First-principles data

NiGe, (001) thin film, thickness t ≈ 12 Å / r2SCAN / N(E) within ~0.2 eV of E_F 0.423 states/eV per atom
L21 MnAu2Al (110) surface, 6.8 Å thick film / PW91 / N(E) within ~0.2 eV of E_F 0.487 states/eV per atom / spin polarization P close to the Fermi level -16.99 % / maximum local spin moment 4.365 Bohr magnetons
Cd2SeTe (11-20) surface (P3m1, No. 156), 4.4 Å thick film / PBEsol / surface formation energy 0.23 J/m^2
CdSb (010) surface (Pbca, No. 61), 8.3 Å thick film / HSE06 / CBM depth below vacuum 3.63 eV
Sr2GaAl2Ge (Pmm2, No. 25), neutral vacant aluminum site (next to 2 Ga and 1 Ge), 24-atom supercell / PBEsol / average nearest-neighbor outward relaxation at the defect site -0.090 Å / maximum change in position of a host atom 0.116 Å
δ-HfN / PBE / unit cell dimension a 4.534 Å; vs experiment: a = 4.524 Å (B1 (NaCl))
HfZrN2 (I4_1/amd, No. 141) / PBEsol / heat of formation -1.97 eV/atom
CuSnO2 (P4mm, No. 99), two-dimensional (2D) nanosheet, 3 layers thick / LDA (remark: doubtful) / N(E) within ~0.2 eV of E_F 0.304 states/eV per atom
L10 AuAg (P4/mmm), (110) surface, 8.2 Å film / PW91 / N(E) within ~0.2 eV of E_F 0.314 states/eV per atom
wurtzite CdO / PBEsol / unit cell dimension a 3.638 Å / cell parameter along the c axis 5.687 Å
CoAuGe2 (100) surface (Pmn2_1, No. 31), 7.3 Å thick film / PBE / ⟨d_NN⟩ 2.388 Å / extent of the slab's atomic coordinates along the surface normal 5.972 Å / minimum atomic pair distance r_min 2.289 Å
TiIrSi2 (010) surface (Pmc2_1, No. 26), 9.3 Å thick film / vdW-DF-cx (remark: doubtful: it includes the strain energy of another functional's geometry) / surface formation energy 2.10 J/m^2
InGa2AlO6 (R3, No. 146), zinc substituting for aluminum, substitution level 1/4 / PET-OMat-S (machine-learned potential) / energy of substitution 4.74 eV
MoSiC2 (P-4m2, No. 115), neutral vacant silicon site, relative to the pure elements, supercell of 32 atoms / PBEsol / energy of formation 2.19 eV
PbGe (110) surface (F-43m, No. 216), 9.1 Å thick film / WC / work function Φ 4.35 eV
Co (Fd-3m, No. 227) / PBEsol / magnetic moment per atom 1.71 μ_B/atom; vs experiment: Co (phase not stated): saturation moment per atom 1.72 μB (saturation, low temperature)
zinc-blende SnC / PBE / mean atomic volume 16.5 Å³ per atom
ZnGeN2 (R3m, No. 160) / SevenNet-l3i5 (machine-learned potential) / bulk modulus 157 GPa
ilmenite NiTiO3 (R-3), Al substituting for Ni, 1 in 8 / PBE / energy of substitution -4.64 eV
CaPd2Ge2 (100) surface (I4/mmm, No. 139), 8.5 Å thick film / LDA / N(E) within ~0.2 eV of E_F 0.547 states/eV per atom
delta-TiN (001) surface, 4.3 Å thick film / PBE / ⟨d_NN⟩ 2.050 Å / extent of the slab's atomic coordinates along the surface normal 2.180 Å / minimum atomic pair distance r_min 2.050 Å
TaMoS3Se (P3m1, No. 156), bismuth substituting for tantalum, substitution level 1/4 / LDA / N(E) within ~0.4 eV of E_F 0.209 states/eV per atom
Al4PAs2Sb (R3m), (11-20) surface, 8.2 Å film / PBE / ⟨d_NN⟩ 2.448 Å / extent of the slab's atomic coordinates along the surface normal 7.374 Å / minimum atomic pair distance r_min 2.343 Å
Au3CuSn4 (100) surface (C2/m, No. 12), 5.4 Å thick film / PBEsol / ⟨d_NN⟩ 2.658 Å / extent of the slab's atomic coordinates along the surface normal 5.106 Å / minimum atomic pair distance r_min 2.554 Å
HfSnO4 (Cmmm, No. 65), nitrogen substituting for oxygen (next to 2 Hf and 1 Sn), doped with 12.5% nitrogen and biaxially strained by -0.8% in the (010) plane (tetragonal {110}) / PBE / theoretical largest E_g near the Fermi energy 0.818 eV / theoretical ε(lowest unoccupied) − ε(highest occupied) 0.044 eV
ScAlO3 (R-3, No. 148), neutral vacant aluminum site, 40-atom supercell / LDA / average nearest-neighbor outward relaxation at the defect site 0.218 Å / maximum change in position of a host atom 0.266 Å
AlB2-type NbB2 (11-20) surface (P6/mmm, No. 191), 6.2 Å thick film / WC (remark: doubtful: it includes the strain energy of another functional's geometry) / surface formation energy 3.02 J/m^2
Na5InSe4 (P2_1/m, No. 11) / PBE (remark: doubtful: it includes the strain energy of another functional's geometry) / heat of formation -1.00 eV/atom
HgZnS2 (11-20) surface (P3m1, No. 156), 7.9 Å thick film / PBE / valence band maximum below the vacuum level 5.93 eV
SnSeS (Imma), (110) surface, 10.8 Å film / HSE06@PBE / CBM depth below vacuum 5.13 eV
SnSi4Ge5 (Cm, No. 8), carbon substituting for germanium (site 5 of 5), substitution level 1/15 / HSEsol / theoretical largest E_g near the Fermi energy 0.728 eV / theoretical ε(lowest unoccupied) − ε(highest occupied) 0.728 eV
BeSnAs2 (R3m, No. 160) / MACE-MPA-0+D3(BJ) (machine-learned potential) / bulk modulus 71 GPa